DFT results

We ran r2SCAN+rVV10 on a surface Zr atom (bonded to 6 O, and to N of the adsorbate; 1.9 Å below the adsorbate-free surface's top heavy atom) beside the adsorbed product of the step O-H* + Hf(NEtMe)4 → O-Hf(NEtMe)3* + HNEtMe on hydroxylated (-111) surface of monoclinic ZrO2 (2.3 terminal OH/nm², 2.3 bridging OH/nm², 2.3 H2O/nm²) (adsorbate coverage of 0.75 per nm²) (remark: the product may have lower forms) and found that its minimum Zr–O bond length is 2.07 Å, its maximum bond distance r_max(Zr–O) is 2.24 Å and its interatomic distance of the Zr-N bond (substrate to adsorbate) is 2.45 Å.